Computed values

a freestanding (111)-oriented nonpolar Pbcn Hf₀.₅Zr₀.₅O₂ thin film with a thickness of 5 cation layers (hkl for a 4.9 × 5.7 × 5.2 Å cell, Hf/Zr planes alternating, 2 × (O → 2 F) per face per 48 Å²) was studied in r²SCAN+rVV10 (remark: not checked against measurements), where its surface stress along the 7.18 Å cell edge (tensile positive) equals 0.76 N/m, its surface stress σs perpendicular to the 7.18 Å cell vector (negative if compressive) equals 0.74 N/m and its magnitude of the surface shear stress along the 7.18 Å cell edge equals 0.00 N/m.